First-principles data

Si: the Si(001) surface with 3 N and 2 O added, structure 87f17d / PBEsol / total energy change from the initial state: -3.97 eV